When ZnInAsTe in R3m is calculated with DFT (r2SCAN), the lattice thermal conductivity along a at 300 K by the Boltzmann equation in r2SCAN is 12.63 W/(m K), the lattice thermal conductivity along b at 300 K by the Boltzmann equation in r2SCAN is 12.63 W/(m K), the lattice thermal conductivity along c at 300 K by the Boltzmann equation in r2SCAN is 10.14 W/(m K), the free path beyond which half of the heat is carried at 300 K by the Boltzmann equation in r2SCAN is 188.1 nm, the mean lattice thermal conductivity with one isotope of each element at 300 K by the Boltzmann equation in r2SCAN is 11.99 W/(m K) and the share of the heat-carrying phonons' scattering that is by four-phonon collisions at 300 K by the Boltzmann equation in r2SCAN is 13.2 %. When CsGaS2-mC16 in C2/c is calculated with r2SCAN, of the electrons alone, at long wavelengths, the birefringence is 0.227 and the refractive index is 1.878. When the (210) surface of B2 MgAg in Pm-3m is calculated with DFT (r2SCAN), the surface energy is 1.08 J/m². We ran DFT (r2SCAN) on LuAl3C3 in P63/mmc and found that its density is 5.73 g/cm³, its energy above competing phases is -85 meV/atom and its cohesive energy is 5.89 eV/atom.